NaCuTe in P6_3/mmc, hexagonal | r2SCAN+rVV10 | mass density: 5.10 g/cm³ | energy relative to competing phases: 24 meV atom⁻¹ | cohesive energy of the solid: 3.16 eV/atom
Zn2GeSe4 in I-4, tetragonal | r2SCAN+rVV10 | mass density: 5.26 g/cm³ | energy relative to competing phases: 7 meV atom⁻¹ | cohesive energy of the solid: 3.20 eV/atom
EuIr2Sb2 in P4/nmm | r2SCAN | mass density: 11.99 g/cm³ | energy relative to competing phases: -3 meV atom⁻¹ | cohesive energy of the solid: 4.92 eV/atom | DOS at E_F: 0.50 per eV per atom
rock-salt KBr | r2SCAN | mass density: 2.74 g/cm³ | energy relative to competing phases: -304 meV atom⁻¹ | cohesive energy of the solid: 3.08 eV/atom [expt.: density = 2.75 g/cm³ (cubic, specific gravity), cohesive energy = 2.94 eV per atom (NaCl structure)]
RaBaPt2Si2 in P2_1, monoclinic | r2SCAN | mass density: 8.84 g/cm³ | energy relative to competing phases: 2 meV atom⁻¹ | cohesive energy of the solid: 5.04 eV/atom | DOS at E_F: 0.21 per eV per atom
B20 PtAl in P2_13, cubic | r2SCAN | mass density: 12.70 g/cm³ | energy relative to competing phases: -82 meV atom⁻¹ | cohesive energy of the solid: 5.75 eV/atom | DOS at E_F: 0.14 per eV per atom [expt.: density = 12.8 g/cm³ (X-ray)]
CdP2H6I2 in Cmc2_1, orthorhombic | r2SCAN+rVV10 | mass density: 3.23 g/cm³ | energy relative to competing phases: 11 meV atom⁻¹ | cohesive energy of the solid: 2.53 eV/atom
SrB2S4 in R-3 | r2SCAN | mass density: 2.49 g/cm³ | energy relative to competing phases: 13 meV atom⁻¹ | cohesive energy of the solid: 4.80 eV/atom
Hf4HgC3Bi2 in P-3m1, trigonal | r2SCAN+rVV10 | mass density: 12.24 g/cm³ | cohesive energy of the solid: 6.36 eV/atom | DOS at E_F: 0.161 per eV per atom
SnP2S6 in R3 | vdW-DF3-opt2 | mass density: 3.09 g/cm³ | energy relative to competing phases: -15 meV atom⁻¹
ThRu3C in Pm-3m, cubic | r2SCAN | mass density: 12.18 g/cm³ | energy relative to competing phases: -37 meV atom⁻¹ | cohesive energy of the solid: 6.79 eV/atom | DOS at E_F: 0.38 per eV per atom
Eu2Ni3Sb4 in P-4m2, tetragonal | r2SCAN | mass density: 8.01 g/cm³ | energy relative to competing phases: 16 meV atom⁻¹ | cohesive energy of the solid: 3.81 eV/atom | DOS at E_F: 0.60 per eV per atom